First-principles data

DFT (r2SCAN) predicts that HoS2H (P21/m) has an energy of formation of -1.56 eV/atom.